Calculated properties

| Crystal | Space group | Case | Theory | Remark | Result |
|---|---|---|---|---|---|
| AlGeTe3 | P-31m | - | PBEsol+D3 | - | electron effective mass m* 0.10 mₑ |
| TaTi3P4 | C2 | under 4 GPa | r2SCAN | - | lattice parameter along the a axis 4.645 Å; length of lattice vector b 11.29 Å; cell length c 4.644 Å; ρ_calc 6.113 g/cm^3; mean distance to the closest neighbouring atom 2.476 Å; min. P–1NN distance 2.474 Å |
| W4MoGe3 | I4/mcm | - | PBEsol | - | bulk modulus B0 255 GPa |
| Ti2CoPtSi2 | R3m | keeping the Ti2CoNiSi2 lattice | HSE06 | - | near-Fermi-level density of states (DOS, window half-width ≈ 0.2 eV) 0.387 states/eV per atom |
| UIr3B2 | P6/mmm | under uniaxial strain of +1% in the [0001] direction | r2SCAN | - | near-Fermi-level density of states (DOS, window half-width ≈ 0.2 eV) 0.455 states/eV per atom; spin polarisation in the vicinity of the Fermi level 49.47 %; largest local magnetic moment (spin contribution) 2.097 μB; strain-induced change in total energy 1.127 meV per atom; uniaxial stress (tension positive) 3.003 GPa |
| Li2MgBr4 | Cmmm | - | HSE06 | - | cell volume per atom 23.8 Å³ per atom |
| dicobalt phosphide | I4/mmm | - | PBEsol+DMFT | - | calculated energy band gap 0.00 eV |
| AlB2NSb2 | P3m1 | - | PET-MAD-S 1.6 (machine-learned potential) | - | cell volume per atom 15.9 Å³ per atom |
| Ag2CdSnTeS2Se | Cm | +2.4% strain along [010], no Poisson relaxation | SCAN0 | - | calculated energy band gap 1.56 eV |
| PdS | P63/mmc | +1% biaxial strain in the (0001) plane | PBEsol | doubtful | average vF 3.650 10⁵ m/s |
| YBO2Se | Cmc2_1 | under uniaxial strain of +1.2% in the [010] direction | AM05 | - | calculated lowest direct bandgap 2.728 eV |
| Sr3Fe2O4Br2 | I4/mmm | - | HSEsol | - | largest local magnetic moment (spin contribution) 3.687 μB |
| Na2PdNiH6 | P-3m1 | - | MACE-MPA-0 (machine-learned potential) | - | GH 16.64 GPa; polycrystalline Young's modulus (Hill) 43.90 GPa; elastic modulus C11 57.03 GPa; elastic modulus C12 19.64 GPa; elastic modulus C13 8.97 GPa; elastic modulus C33 226.5 GPa |
| Nb3Ru6AlNi2 | Immm | keeping the Nb3Ru6Ti2Al lattice | PBEsol | - | near-Fermi-level density of states (DOS, window half-width ≈ 0.4 eV) 1.171 states/eV per atom |
| MnFeSi4 | P4/mmm | - | r2SCAN | - | magnetic moment per atom 0.16 μB/atom |
| Mg2CdZnO4 | P3m1 | - | GW (G0W0@r²SCAN) | - | calculated energy band gap 2.31 eV |
| NaSrPbNbO6 | F-43m | - | DD-PBE0 | - | calculated energy band gap 3.68 eV |
| Hf3S5Te | P3m1 | [11-20]–[0001] shear strain: +3% | HSE06+D3(BJ) | - | near-Fermi-level density of states (DOS, window half-width ≈ 0.2 eV) 0.146 states/eV per atom |
| CrTa4VB6 | P2/m | - | r2SCAN | - | Debye temperature derived from elastic moduli 570.1 K |
| SnMgSSe | - | nanosheet, in-plane strain: +2.25%, biaxial | WC | doubtful | electron affinity 4.54 eV |
| titanium disilicide | Cmmm | - | PBEsol+DMFT | - | largest long-lived d-shell local moment in the paramagnetic state 0.111 μB; largest instantaneous d-shell moment m_inst 1.630 μB; quasiparticle mass enhancement 1.118 |
| HfVSnS6 | P3m1 | ferromagnetic | r²SCAN+D3(BJ) | - | magnetic moment per atom 0.11 μB/atom |
| LiH3NBr | P2_1 | keeping the LiH3NI lattice | HSE06+D3 | - | calculated energy band gap 5.36 eV |
| Rn | Fm-3m | started as fcc | rVV10 | - | bulk modulus B0 7 GPa |